DFT results

Formula & Symmetry & Case & Method & Remark & Migration barrier for diffusion within the (100) plane (without zero-point energy) [eV] & Migration barrier for diffusion within the (100) plane (with zero-point energy from r2SCAN) [eV] \\
\hline
Ni2Si & Pnma & C migration by the interstitial mechanism & PBEsol on rescaled r2SCAN geometries & not checked against measurements & 1.31 & 1.27 \\